Crystal, System, Functional, Remark, Ground-state Bader charge of Hf [e], "QTAIM charge of Hf in the presence of the core hole, including the hole's charge [e]", "ΔN_Bader of the adsorbate (core-hole state minus ground state, overestimates charge transfer)"
"OH-terminated m-HfO₂(1̄11) (terminal OH: 2.3 nm⁻², bridging OH: 2.3 nm⁻²)", "Hf atom (in Cl2HHfO; bonded to O and 2 Cl, and to 3 O of the surface) of the adsorbed product of the step O-HfCl3* + H2O → O-HfCl2(OH)* + HCl (earlier: HfCl4 binds at O-H and loses Cl as HCl), θ = 0.76 nm⁻²", r²SCAN on r²SCAN+rVV10 geometries, the product may have lower forms, 2.54, 2.64, 0.48